Calculated properties

formula  symmetry  theory  compression modulus [GPa]
NbCuSi  P4/nmm, #129  r²SCAN  195
Pt2Ga2O7  Fd-3m  r²SCAN  225
Ni2N  P4/mmm  r²SCAN  248
HfMoCr  Imma, #74  r²SCAN  154
WRh7  Fm-3m  r²SCAN  296
AgAlO2  P6_3/mmc, #194  r²SCAN  174
AgIrO4  P-1, #2  r²SCAN  93
clinopyroxene CaFeGe2O6  -  r2SCAN+U  109
Hf2ZrRu3  P4/mmm, #123  r²SCAN  204
C10H8CdN6Se2  P21/c  r2SCAN+rVV10  14
LaYPtCu  Amm2, #38  r²SCAN  78
SrLaAu  Cmcm, #63  r²SCAN  32
Sm3WO6(BO3)  P6_3, #173  r²SCAN  139
SrMgPd2  R-3m, #166  r²SCAN  47
Y3Pd7Ga4  C2/m, #12  r²SCAN  124
Sc6IrAl3  P2_1/m, #11  r²SCAN  83
Sr8CuN2  C2/m, #12  r2SCAN+rVV10  12
Ti6C2O3N  C2/m, #12  r²SCAN  243
YNiGa6  P4/mmm, #123  r²SCAN  93
NaFeAlH6  P312, #149  r²SCAN  52
CaFeIrC2  Cm, #8  r²SCAN  104
CdSc2S4  Fd-3m, #227  r²SCAN  77
ZrCu3Si2  C2/m  r²SCAN  151
Rb4HfO4  P-1, #2  r²SCAN  34